compound, symmetry, system, method, remark, work function Φ [eV]
trigonal NiSeTe, #156, "(11-20) surface plane, film thickness 3.7 Å", DFT (LDA), doubtful, 4.50
hexagonal NbP3Ta2, #189, "(10-10) surface plane, film thickness 14.8 Å", DFT-PBEsol, -, 4.26